Calculated properties

r²SCAN+rVV10 predicts that tetragonal NiIrSr₂O₆(1 0 0) (space group I4/m) (t_film = 5.5 Å) has a largest spin moment on one atom of 1.129 μB.